First-principles data

* KCu2SbSe4 (space group I-42m): HISS (remark: doubtful: it relaxed to a cell whose proportions differ from the given one's by over 8%; without LO-TO splitting) ω_max(Γ) 269 cm-1
* Ra2CdSeO6 (space group Fm-3m): HSE06 (remark: without LO-TO splitting) ω_max(Γ) 689 cm-1
* CsKIn2Pb2 (space group P4mm), +1.12% shear strain between [100] and [001]: HSE06 (remark: without LO-TO splitting) ω_max(Γ) 125 cm-1
* triclinic HfSe3Sr (space group P-1), cell parameters taken from BaHfSe3: HSE06 (remark: without LO-TO splitting) ω_max(Γ) 221 cm-1
* L12 Ir3Ta (space group Pm-3m): LDA (remark: without LO-TO splitting) ω_max(Γ) 181 cm-1
* GaInO3 II, 3 GPa: SevenNet-l3i5 (machine-learned potential) (remark: without LO-TO splitting) ω_max(Γ) 639 cm-1
* orthorhombic B4V (space group Immm): HSE06 (remark: without LO-TO splitting) ω_max(Γ) 898 cm-1
* rhombohedral H4La2S (space group R-3m): PET-OMat-S+D3(BJ) (machine-learned potential) (remark: without LO-TO splitting) ω_max(Γ) 1130 cm-1
* orthorhombic AgCoInPd (space group Pmmm): HSE06 (remark: without LO-TO splitting) ω_max(Γ) 188 cm-1
* monoclinic O4Sb2Sr (space group C2/m): rVV10 (remark: without LO-TO splitting) ω_max(Γ) 695 cm-1
* HgMnPd (space group P4/nmm): PBEsol (remark: not the ground state; without LO-TO splitting) ω_max(Γ) 274 cm-1
* tetragonal N4Sc2ZnZr (space group I-4): r2SCAN (remark: without LO-TO splitting) ω_max(Γ) 691 cm-1
* monoclinic ClN3Pb (space group P2_1/m): r2SCAN (remark: without LO-TO splitting) ω_max(Γ) 2099 cm-1
* bismuthinite (Bi2S3) (space group Pnma), +1.5% (100) biaxial strain, out-of-plane dimension fixed: rVV10 (remark: without LO-TO splitting) ω_max(Γ) 276 cm-1
* monoclinic As2BRb3 (space group C2/c), +3.6% [001]/[010] shear strain: PBEsol (remark: without LO-TO splitting) ω_max(Γ) 973 cm-1
* hexagonal NiSn (space group P6_3/mmc): r2SCAN (remark: without LO-TO splitting) ω_max(Γ) 257 cm-1
* triclinic As4MgO8 (space group P-1): PBEsol (remark: without LO-TO splitting) ω_max(Γ) 715 cm-1
* rhombohedral ordered W0.5Mo0.5O3 (space group R3m), uniaxial strain ε = -1% along [0001]: PET-MAD-S 1.6 (machine-learned potential) (remark: without LO-TO splitting) ω_max(Γ) 1035 cm-1
* orthorhombic BNTi2 (space group Cmcm), +0.75% [100]/[010] shear strain: r2SCAN (remark: without LO-TO splitting) ω_max(Γ) 808 cm-1
* tetragonal CsLiMnTe2 (space group I-4m2), +1.6% (001) biaxial strain, out-of-plane dimension fixed: HSEsol (remark: not the ground state; without LO-TO splitting) ω_max(Γ) 307 cm-1
* double perovskite Ba2O6SbY (space group Fm-3m): PET-OMAD-S (machine-learned potential) (remark: without LO-TO splitting) ω_max(Γ) 732 cm-1
* monoclinic ordered Sn0.2Si0.8 (space group C2/m): PET-OMAD-S (machine-learned potential) (remark: without LO-TO splitting) ω_max(Γ) 481 cm-1
* cubic CHf3N3Zr (space group Pm-3m): SOGGA (remark: without LO-TO splitting) ω_max(Γ) 584 cm-1
* monoclinic PRuSe (space group P2_1/c), +1.5% biaxial strain parallel to (001): PET-OMat-S (machine-learned potential) (remark: without LO-TO splitting) ω_max(Γ) 356 cm-1